TiMnInC (space group P63mc) by DFT (PBEsol) -> magnetic moment per atom 0.3 Bohr magnetons per atom
chalcopyrite CuGaS2 (space group I-42d) by PBEsol+D3(BJ) -> calculated energy band gap 0.8 eV [measured: band gap 2.43 eV]